DFT results

Mo3NiB3 [Cmcm] by r²SCAN → total magnetic moment per atom 0.00 μB per atom